Task: estimate the DFT (PBE) result for NaLiGa2Se4 [C2221].
Answer: hole eff. mass (directional harmonic avg.) 1.414 mₑ

Task: estimate the B3LYP result for ZrSi3O8 [Cmmm] (in the unit cell of GeSi3O8).
Answer: calculated minimum direct energy gap 5.387 eV

Q: What does HSE06@PBE give for ordered SrHf0.5Zr0.5O3 [P4/mbm] (+1.2% biaxial strain parallel to (001))?
A: The calculated energy band gap is 5.57 eV.

Task: estimate the DFT (PBEsol) result for Fe2Mn3NaO8 [R3m] (at 3 GPa).
Answer: cell volume per atom 9.8 Å³/atom

Q: What does revPBE give for a 2D slab of WSe2?
A: The E_vac − E_CBM is 3.52 eV.

Q: What does DFT (PBEsol) give for In2GaAlN4 [Pc]?
A: The cell volume per atom is 13.0 Å³/atom.

Q: What does DFT (PBEsol) give for wurtzite CdS?
A: The theoretical density is 4.823 g cm⁻³, the ⟨dNN⟩ is 2.527 Å, the cell parameter a is 4.133 Å, the c is 6.725 Å and the mean bond length between the S site and its 4 nearest neighbours is 2.528 Å.
Experimentally, CdS (P63mc) has a density of 4.82 g/cm³ (greenockite, hexagonal) and a = 4.14, c = 6.75 Å (wurtzite).

Task: estimate the DFT-LDA result for ordered Ta0.5Nb0.5P [Imm2].
Answer: polycrystalline shear modulus in the Voigt-Reuss-Hill approximation 119.9 GPa, Young's modulus (Voigt–Reuss–Hill average) 304.6 GPa, νH 0.270, longitudinal wave speed cL in a polycrystal 6.458 km/s, transverse sound velocity vt of the polycrystalline aggregate 3.623 km/s and elastic Debye temperature θD 483.9 K

Task: estimate the PET-OMAD-S+D3(BJ) (machine-learned potential) result for Sb2Te3 [R-3m] (uniaxial strain ∥ [11-20]: -1.5%).
Answer: min. optical phonon freq. at Γ (imag. as negative) 56.92 cm^-1

Q: What does hybrid DFT (HSE06) give for a 2D slab of Bi2SnTe4?
A: The calculated minimum direct energy gap is 1.318 eV.

Q: What does DFT (PBE) give for monoclinic Na2CO3 (+3% biaxial strain parallel to (010)) (remark: doubtful)?
A: The hole eff. mass (directional harmonic avg.) is 3.016 mₑ.

Q: What does DFT (PBEsol) give for CoLi6Sb2 [P-62m]?
A: The cell volume per atom is 17.4 Å³/atom.

Task: estimate the PET-OMAD-S (machine-learned potential) result for Al7Co [P2/m] (+1.5% biaxial strain parallel to (001)).
Answer: cell volume per atom 15.0 Å³/atom

Q: What does PBE+D3(BJ) give for ordered W0.5Mo0.5SSe [Pm] (remark: doubtful)?
A: The electron effective mass is 0.57 mₑ.

Q: What does PET-MAD-S 1.6 (machine-learned potential) give for Ge2N2O [Cmc21] (+1% biaxial strain in the (100) plane)?
A: The strain energy is 1.545 meV atom⁻¹ and the mean in-plane stress σ∥ (positive = tensile) is 1.841 GPa.

Q: What does DFT (PBEsol) give for TiPtSi4 [Amm2]?
A: The theoretical density is 7.015 g cm⁻³, the ⟨dNN⟩ is 2.566 Å, the cell parameter a is 4.224 Å, the unit-cell parameter b is 3.409 Å, the c is 11.68 Å and the mean bond length between the Pt site and its 10 nearest neighbours is 2.657 Å.

Task: estimate the DFT (PBEsol) result for LuInGa2O6 [P-3m1] (-2% biaxial strain in the (0001) plane).
Answer: strain energy 8.616 meV atom⁻¹ and mean in-plane stress σ∥ (positive = tensile) -6.029 GPa

Task: estimate the rVV10 result for Ge4SOSeTe [Pm].
Answer: calculated energy band gap 0.38 eV

Q: What does MACE-MPA-0 (machine-learned potential) give for ordered W0.5Mo0.5Ge0.75Si1.25 [Amm2]?
A: The cell volume per atom is 14.2 Å³/atom.

Task: estimate the LAK result for TaScSn2O6 [Fm-3m] (at 10 GPa).
Answer: hole eff. mass (directional harmonic avg.) 0.425 mₑ

Task: estimate the DFT (PBE) result for a 2D slab of TaS2 (-0.8% equibiaxial in-plane strain).
Answer: min. optical phonon freq. at Γ (imag. as negative) 221.6 cm^-1

Task: estimate the DFT (PBE) result for ZrFe6Si6 [Cmmm] (+1.5% uniaxial strain along [1-100]) (remark: doubtful).
Answer: cell volume per atom 12.6 Å³/atom

Task: estimate the r2SCAN+rVV10 result for Bi3Se4 [R-3m] (under uniaxial strain of +1.6% in the [1-100] direction, other dimensions fixed).
Answer: DOS near EF (about ±0.2 eV) 0.357 states/eV per atom and uniaxial stress (+ tensile, − compressive) 0.956 GPa

Task: estimate the SevenNet-0 (machine-learned potential) result for Al2LaCsGe2 [Pmm2].
Answer: polycrystalline shear modulus in the Voigt-Reuss-Hill approximation 13.62 GPa and Young's modulus (Voigt–Reuss–Hill average) 36.32 GPa

Task: estimate the optB86b-vdW result for PbSnAs2 [R3m].
Answer: cell volume per atom 33.9 Å³/atom

Q: What does DFT (PBE) give for Ga2InN3 [Cm] (-2% biaxial strain parallel to (100))?
A: The longest N–X distance (X = first-shell neighbor) is 2.176 Å and the strain perpendicular to the (100) plane is 1.629 %.

Task: estimate the DFT (PBEsol) result for a 2D slab of BiLiBr4.
Answer: cell parameter a 4.044 Å, unit-cell parameter b 6.937 Å, ⟨dNN⟩ 2.779 Å, thickness between the outermost atoms 3.354 Å, shortest Bi–neighbor distance in the first coordination shell 2.819 Å and longest Bi–X distance (X = first-shell neighbor) 2.887 Å

Q: What does DFT-LDA give for α-NiS (uniaxial strain ∥ [1-100]: +2%)?
A: The min. optical phonon freq. at Γ (imag. as negative) is 85.44 cm^-1.

Task: estimate the DFT (PBE) result for AgW2 [Fmmm] (under uniaxial strain of +1.5% in the [100] direction, other dimensions fixed).
Answer: DOS near EF (about ±0.2 eV) 0.731 states/eV per atom, mean Fermi velocity ⟨vF⟩ 5.012 10⁵ m/s, strain energy 3.037 meV atom⁻¹ and uniaxial stress (+ tensile, − compressive) 4.841 GPa

Q: What does DFT-LDA give for CsO3Cl [Pnma]?
A: The calculated energy band gap is 5.56 eV.

Task: estimate the DFT (PBE) result for CoRu [R-3m].
Answer: ΔEf 0.19 eV/atom

Task: estimate the PBE+D3(BJ) result for LaZrBr2 [R3m] (-0.5% biaxial strain in the (0001) plane).
Answer: strain perpendicular to the (0001) plane 0.278 %